First-principles data

| formula | case | method | remark | result |
|---|---|---|---|---|
| BPSG dielectric containing three boron and two phosphorus atoms per 14 silicon atoms (represented by Si28B6P4O75) | reaction P-O + CH3OH → P-OCH3 + H-O of one molecule with one P-O bond, single site picked for low TS energy, d(P–O) = 1.58 Å, attacked P coordination 4 O, leaving O coordination 1 P + 1 Si, ∠P–O–Si = 137° | PBE0-D3(BJ) on r2SCAN+rVV10 geometries | the glass is a bond-switching model; the highest of 2 saddles; the H passes by way of another atom; a higher saddle may lie on the way | calculated band gap Eg at Γ for the transition structure 7.08 eV |
| amorphous InGaZnO4 | reaction Zn-O + H2 → Zn-H + H-O of one molecule with one Zn-O bond, at one 2.05 Å bond picked as typical, with the attacked Zn bonded to 5 O, and the leaving O to 2 In and 2 Zn at angles of 94°, 101° and 118° to the bond | PBE0-D3(BJ) on r2SCAN+rVV10 geometries | a learned potential made the glass; reducing the cations instead may be far more favourable | calculated band gap Eg at Γ for the transition structure 3.25 eV; calculated band gap Eg of the simulation cell (Γ point, product) 2.97 eV |